Boltzmann equation in the hybrid HSE06 gives Zn5SeS4 (I-4) (temperature: 300) an orientationally averaged κ$_{ph}$ at T = 300 K from the BTE with HSE06 force constants of 22.81 W/(m·K), a lowest directional lattice thermal conductivity at 300 K from the Boltzmann transport equation with HSE06 of 21.58 W/(m·K), a κ$_{ph}$ anisotropy ratio (max/min, 300 K, HSE06-BTE) of 1.09, a HSE06 mean relative line width of the phonon modes at 300 K from the Peierls-Boltzmann equation of 1.60 % and a relative weight of the Wigner coherence term in κ$_{lat}$ at 300 K (BTE with the HSE06 hybrid functional) of 1.00 %. Boltzmann equation in the hybrid HSE06 gives ZrSnO4 (Cmmm) (temperature: 300) an orientationally averaged κ$_{ph}$ at T = 300 K from the BTE with HSE06 force constants of 30.16 W/(m·K), a lowest directional lattice thermal conductivity at 300 K from the Boltzmann transport equation with HSE06 of 24.22 W/(m·K), a κ$_{ph}$ anisotropy ratio (max/min, 300 K, HSE06-BTE) of 1.68, a HSE06 mean relative line width of the phonon modes at 300 K from the Peierls-Boltzmann equation of 1.27 % and a relative weight of the Wigner coherence term in κ$_{lat}$ at 300 K (BTE with the HSE06 hybrid functional) of 1.00 %. In experiments on HfO2 (monoclinic, P21/c), the thermal conductivity is 1.67 W/(m K) (311 K). Boltzmann equation in the hybrid HSE06 predicts that rutile HfO$_2$ (P4$_2$/mnm, No. 136) (temperature: 300, grain: 20) has an orientationally averaged κ$_{ph}$ at T = 300 K from the BTE with HSE06 force constants of 27.76 W/(m·K), a lowest directional lattice thermal conductivity at 300 K from the Boltzmann transport equation with HSE06 of 23.45 W/(m·K), a κ$_{ph}$ anisotropy ratio (max/min, 300 K, HSE06-BTE) of 1.55, a HSE06 mean relative line width of the phonon modes at 300 K from the Peierls-Boltzmann equation of 1.36 %, a relative weight of the Wigner coherence term in κ$_{lat}$ at 300 K (BTE with the HSE06 hybrid functional) of 0.76 % and a κ$_l$,avg (HSE06, T = 300 K, grain size 20 nm) of 9 W/(m·K). Boltzmann equation in the hybrid HSE06 gives K2Tl2Al3Si3O12Cl (P23) (temperature: 300) an orientationally averaged κ$_{ph}$ at T = 300 K from the BTE with HSE06 force constants of 1.44 W/(m·K), a lowest directional lattice thermal conductivity at 300 K from the Boltzmann transport equation with HSE06 of 1.44 W/(m·K), a κ$_{ph}$ anisotropy ratio (max/min, 300 K, HSE06-BTE) of 1.00, an average frequency-normalised phonon broadening at 300 K at the HSE06 level of 2.8 % and an off-diagonal share of the phonon thermal conductivity at 300 K calculated with HSE06 of 40 %. Boltzmann equation in the hybrid HSE06 gives Sr$_3$Ir$_2$O$_8$ (P$\bar{6}$, No. 174) (temperature: 300) (remark: without scattering by spins) an orientationally averaged κ$_{ph}$ at T = 300 K from the BTE with HSE06 force constants of 5.85 W/(m·K), a lowest principal lattice thermal conductivity κ$_{lat}$ at T = 300 K with the HSE06 hybrid functional of 3.04 W/(m·K) and a HSE06 anisotropy ratio (max/min) of the lattice thermal conductivity at 300 K of 3.8. Boltzmann equation in the hybrid HSE06 gives Al$_2$Si$_2$O$_7$ (C2/c, No. 15) (temperature: 300) an orientationally averaged κ$_{ph}$ at T = 300 K from the BTE with HSE06 force constants of 22.00 W/(m·K), a lowest directional lattice thermal conductivity at 300 K from the Boltzmann transport equation with HSE06 of 20.29 W/(m·K), a κ$_{ph}$ anisotropy ratio (max/min, 300 K, HSE06-BTE) of 1.19, a HSE06 mean relative line width of the phonon modes at 300 K from the Peierls-Boltzmann equation of 0.75 % and a relative weight of the Wigner coherence term in κ$_{lat}$ at 300 K (BTE with the HSE06 hybrid functional) of 2.52 %. Boltzmann equation in the hybrid HSE06 predicts that Li$_2$GeV$_2$O$_8$ (P$\bar{4}$, No. 81) (temperature: 300) has an orientationally averaged κ$_{ph}$ at T = 300 K from the BTE with HSE06 force constants of 2.16 W/(m·K), a lowest principal lattice thermal conductivity κ$_{lat}$ at T = 300 K with the HSE06 hybrid functional of 2.00 W/(m·K), a κ$_{ph}$ anisotropy ratio (max/min, 300 K, HSE06-BTE) of 1.15, a HSE06 mean relative line width of the phonon modes at 300 K from the Peierls-Boltzmann equation of 5.93 % and a relative weight of the Wigner coherence term in κ$_{lat}$ at 300 K (BTE with the HSE06 hybrid functional) of 16.23 %. Boltzmann equation in the hybrid HSE06 predicts that IrPS (Pmn2$_1$, No. 31) (temperature: 300) has an orientationally averaged κ$_{ph}$ at T = 300 K from the BTE with HSE06 force constants of 73.54 W/(m·K), a lowest directional lattice thermal conductivity at 300 K from the Boltzmann transport equation with HSE06 of 53.26 W/(m·K), a κ$_{ph}$ anisotropy ratio (max/min, 300 K, HSE06-BTE) of 1.84, a HSE06 mean relative line width of the phonon modes at 300 K from the Peierls-Boltzmann equation of 0.19 % and a relative weight of the Wigner coherence term in κ$_{lat}$ at 300 K (BTE with the HSE06 hybrid functional) of 0.04 %. Boltzmann equation in the hybrid HSE06 predicts that SrIr$_2$O$_4$ (P2$_1$/m, No. 11) (temperature: 300) has an orientationally averaged κ$_{ph}$ at T = 300 K from the BTE with HSE06 force constants of 22.47 W/(m·K), a lowest principal lattice thermal conductivity κ$_{lat}$ at T = 300 K with the HSE06 hybrid functional of 7.43 W/(m·K), a HSE06 anisotropy ratio (max/min) of the lattice thermal conductivity at 300 K of 4.2, an average frequency-normalised phonon broadening at 300 K at the HSE06 level of 0.6 % and a relative weight of the Wigner coherence term in κ$_{lat}$ at 300 K (BTE with the HSE06 hybrid functional) of 1.32 %.